Calculated properties

amorphous In-Zn oxide (In:Zn = 1:5), O atom (bonded to 1 In and 3 Zn; 2.67 Å from the defect) at interstitial H (charge -1; as H on metal; nearest metals Zn at 1.6 Å, Zn at 1.7 Å, Zn at 2.4 Å, Zn at 2.5 Å and In at 3.1 Å); LAK on r²SCAN geometries (remark: such values missed their lab check; a learned potential made the glass; usually not the lowest form at this charge); ¹⁷O NMR quadrupolar coupling parameter C_Q: 2.70 MHz
alpha-quartz SiO2 in P3221, Hf on Si's site next to N on O's site, charge +2, spin 1/2, about C1 symmetry, nucleus: O with 2 Si at 1.58 to 1.64 Å, 2.76 Å from the atom with the most spin; r²SCAN on HSE06 geometries (remark: in a test radical the isotropic part was over 25% off the all-electron value); isotropic part of the ¹⁷O hyperfine tensor: -5.46 MHz; anisotropic ¹⁷O hyperfine coupling constant b (A∥ = a + 2b): -4.71 MHz
the reaction N2H4* → 2 NH2* on Ru(10-15) precovered with 1.8 (Cp) per nm², 1.69 nm² cell; r²SCAN+rVV10//rev-vdW-DF2 (remark: the same calculation in rev-vdW-DF2 missed its lab check on clean surfaces' barriers; the clean surface's cell may differ in width); transition-state energy relative to that on the clean surface, both referenced to the gas phase: 0.25 eV
In-Ga-O in the amorphous phase (In:Ga at. ratio 2:1), Ga atom (bonded to 5 O at 1.86 to 2.06 Å), melt-quench model no. 5, without defects; HSE06 on r²SCAN geometries (remark: such values missed their lab check; a learned potential made the glass); ⁷¹Ga NMR quadrupolar coupling parameter C_Q: 13.2 MHz
hydroxylated (001) face of monoclinic-phase ZrO₂ bearing 7.5 bridging OH groups per square nanometer, adsorbed product of the step O-H* + O-Hf(NEtMe)3* → (O)2Hf(NEtMe)2* + HNEtMe (earlier: Hf(NEtMe)4 binds at O-H and loses NEtMe as HNEtMe), adsorption density 0.93 nm⁻²; r²SCAN on r²SCAN+rVV10 geometries (remark: the product may have lower forms); E_vac(with adsorbate) − E_vac(without adsorbate): -0.51 eV
the aqueous cleavage of the Si-O bond of Si-OH at a bridgehead of the cage Si(OSiH2O)3SiH (a cluster model of SiO2) by water, 3 further explicit waters, in pure water, associative path; PBE0-D3(BJ)/SMD//B3LYP-D4 (remark: this method missed its lab check); free energy of activation ΔG_act (25 °C, max. rise from reactants or any prior minimum): 81.5 kJ mol⁻¹; log10 of the Eyring rate constant per bond (s⁻¹) in pure water at 25 °C: -1.5
hydroxylated monoclinic HfO2(001), with 7.6 bridging OH per nm², surface O atom (bonded to H and 2 Hf, and to Al of the adsorbate; 0.1 Å above the adsorbate-free surface's top heavy atom; one of 2 alike) beside reacted AlCl3 (split into AlCl2 (on Hf and O) and Cl (on Hf)), coverage 0.95 per nm²; r²SCAN ΔSCF on r²SCAN+rVV10 geometries (remark: its lab check passed, but had no case like this; other products may be lower); O 1s core-level binding energy (CLBE, from the surface's pre-adsorption vacuum level, aligned to one measured peak): 537.44 eV; XPS chemical shift of O 1s from the substrate component: 2.14 eV; initial-state O 1s chemical shift referenced to the substrate signal: 0.93 eV; O 1s core-level shift from the substrate line (final-state part only): 1.21 eV
additional nickel atom in an amorphous Si-rich SiN:H matrix with 13 atomic percent hydrogen, averaged over cells with only the lowest-energy site of each counted; r²SCAN+rVV10 on r²SCAN geometries (remark: not checked against measurements; the glass is a bond-switching model); E(0/+) - E_VBM: 0.42 eV
isolated Re adatom on the bare AlN(10-10) surface; DFT (PBEsol) (remark: the same calculation in r2SCAN+rVV10 missed its lab check on barriers; assumes that the spin changes freely along the path; functionals disagree on its spin); adatom migration barrier for hopping in the most favorable direction: 0.604 eV; surface migration energy by the hopping mechanism, second easiest direction: 2.188 eV
gas-phase abstraction Ru(CH3)Cp(CO)2 + NH2 → Ru(CH2)Cp(CO)2 + NH3; PBE0-D3(BJ)//ωB97X-D3(BJ) (remark: the same calculation in ωB97M-V missed its lab check on activation energies); activation enthalpy ΔH‡ at 298 K for the doublet pathway from isolated reactants: 2.2 kJ mol⁻¹
interstitial O at the interfaces of SiO₂ on both polar surfaces of GaN, 6.2 Å into the amorphous SiO2 from interface 1, the Ga face, (0001), of GaN against SiO2, bonded to 1 O + 1 Si at charge +1, bonded to 1 Ga + 1 Si at charge -2, Fermi level at the VBM of GaN, against O2 molecules; HISS (remark: one site in one model; not checked against measurements); formation energy, charge state 0: 1.69 eV
Ti at the Σ3 (112)[1-10] symmetric tilt grain boundary in fcc Ir, substituting for Ir, 2.76 solute atoms per nm²; DFT (r2SCAN) (remark: the solute's site lies off the boundary plane); minimum Ti-Ir distance: 2.67 Å; Ti solute Bader net charge: 1.62 e; normal expansion relative to the clean grain boundary: 0.00 Å
Mo(CH₂CHCH₂)₄ + HI → Mo(CH₂CHCH₂)₃I + CH₃CHCH₂ (gas-phase protonolysis); r²SCAN-D4//ωB97X-D3(BJ) (remark: the same calculation in ωB97M-V missed its lab check on transition metals' reaction enthalpies); enthalpy of reaction at 298 K: -76.5 kJ mol⁻¹
additional N atom in a-Ru₇₀Ta₃₀, in one cell, at the most stable site, with nearby atoms Ru 2.03, Ta 2.06, Ta 2.07, Ta 2.17, Ru 2.24 Å away, without zero-point energy; DFT (r2SCAN) (remark: not checked against measurements; a learned potential made the glass); E_sol (most stable site, per atom, vs. N₂ gas): -1.49 eV
single Nb atom adsorbed at an A-type, square-microfaceted step of Re(0001); transition-state theory on PBEsol with r²SCAN+rVV10's prefactor (remark: the same calculation in r2SCAN+rVV10 missed its lab check on barriers); jump rate per path parallel to the step at its foot, 25 °C: 6300 s⁻¹; jump rate per path parallel to the step at its foot, 100 °C: 370000 s⁻¹; jump rate per path parallel to the step at its foot, 250 °C: 3.7e+07 s⁻¹; jump rate per path parallel to the step at its foot, 400 °C: 4.9e+08 s⁻¹
In-Zn-O in the amorphous phase (In:Zn at. ratio 2:1), O atom (bonded to 4 In; 3.56 Å from the defect) at interstitial H (charge +1; as a hydroxyl; nearest metals Zn at 2.4 Å, Zn at 2.5 Å, In at 2.6 Å, Zn at 2.6 Å and Zn at 3.0 Å); DFT (r2SCAN) (remark: such values missed their lab check; a learned potential made the glass); ¹⁷O NMR quadrupolar coupling parameter C_Q: 4.72 MHz; asymmetry parameter η of the electric field gradient tensor: 0.41